DFT results

formula  symmetry  functional  remark  energy of mixing ΔE_mix (reference states: Ba3SrNb2O9 and Ca3SrNb2O9, both in space group P-3m1) [meV per atom]
Nb2SrCaBa2O9  P-3m1  DFT (r2SCAN)  doubtful: the cell and its end members may not have kept one structure  22.39